r²SCAN run on SiC in F-43m, Ga on Si's site at the C core of the Lomer edge dislocation, Burgers vector 1/2⟨110⟩, line along ⟨110⟩, glide plane (001), core structure: 5/7 ring, one defect per 12.3 Å of line (remark: not checked against measurements; the crystal between the cell's cores is strongly sheared) finished: charge transition level ε(0/-1) in the bulk, relative to the VBM = 0.17 eV